Computed values

Task: estimate the vdW-DF result for ScHf₅ (P-62m, No. 189).
Answer: density of states within about 0.2 eV of the Fermi level 0.691 states/eV per atom

Q: What does r2SCAN give for TaNbWMo (I4/mmm, No. 139)?
A: The density of states within about 0.2 eV of the Fermi level is 0.640 states/eV per atom.

Task: estimate the vdW-DF-cx+U result for Ba₂CeRuO₆ (Fm-3m, No. 225).
Answer: density of states within about 0.2 eV of the Fermi level 0.352 states/eV per atom, spin polarisation near the Fermi level -93.87 % and largest spin moment on one atom 1.387 μB

Task: estimate the SCAN+rVV10 result for Au₃AsSe₄ (P-43m, No. 215) (on the lattice of Ag3AsSe4).
Answer: density of states within about 0.2 eV of the Fermi level 0.538 states/eV per atom

Q: What does BEEF-vdW give for BaZnGa₂Si (I-4m2, No. 119)?
A: The density of states within about 0.2 eV of the Fermi level is 0.340 states/eV per atom.

Task: estimate the LDA result for Y₂Ir₂In (Immm, No. 71).
Answer: density of states within about 0.2 eV of the Fermi level 0.648 states/eV per atom

Task: estimate the HSE06 result for V₅Pd (Cmmm, No. 65).
Answer: density of states within about 0.2 eV of the Fermi level 0.600 states/eV per atom, shear modulus (Hill average) 76.70 GPa, Young's modulus (Hill average) 205.2 GPa, Poisson's ratio (Hill average) 0.338, longitudinal speed of sound in a polycrystal 6.441 km/s and transverse speed of sound in a polycrystal 3.189 km/s

Q: What does LDA give for CrB-type NbB?
A: The density of states within about 0.2 eV of the Fermi level is 0.239 states/eV per atom and the mean Fermi velocity is 6.020 10⁵ m/s.